* Zn4Al5 in I4/mmm: r2SCAN average volume per atom 15 Å3/atom
* PtNi<sub>2</sub>Fe<sub>5</sub> in I4/mmm, tetragonal: r2SCAN CIELAB lightness L* 82, CIELAB a* -1, CIE b* 4, metric chroma C*<sub>ab</sub> 4
* BaCaCuSi3 in Fmmm: r2SCAN worst-axis ρ<sub>0λ</sub> 178 ×10⁻¹⁶ Ω m²
* samarium iridium boride SmIr2B2 in Fddd: r2SCAN (remark: 4f levels left out) theoretical bandgap energy 0.0 eV
* Sr<sub>5</sub>B<sub>3</sub>O<sub>9</sub>F in Pnma, orthorhombic: r2SCAN average electron effective mass 0.55 m_e
* Al<sub>2</sub>Y<sub>2</sub>Ge<sub>2</sub>C in I4/mmm, tetragonal: r2SCAN (remark: metallic, and in good metals electrons carry most of the heat) Pugh's ductility index (B/G) 1.40, P-wave velocity V<sub>P</sub> 6.05 km s⁻¹, v<sub>t</sub> 3.66 km s⁻¹, average elastic wave velocity v<sub>m</sub> 4.05 km s⁻¹, Debye characteristic temperature 459 K, lower limit of lattice thermal conductivity 1.1 W/(m·K)
* BaSr3Pd2O4F4 in P4mm: r2SCAN plasma energy 1.78 eV, √⟨v_F²⟩ 2.68 ×10⁵ m/s, bulk resistivity × electron mean free path 64.9 ×10⁻¹⁶ Ω m², lowest plasma frequency ω<sub>p</sub> 0.02 eV, ω<sub>p</sub>,max 2.18 eV, electrical resistivity times electron mean free path (ρ·λ) for transport along the best axis 43.3 ×10⁻¹⁶ Ω m²
* Ir<sub>2</sub>Sc<sub>3</sub>Si<sub>4</sub> in C2/m, monoclinic, 193Ir Mössbauer spectrum: r2SCAN Ir IS vs. Ir metal 0.28 mm/s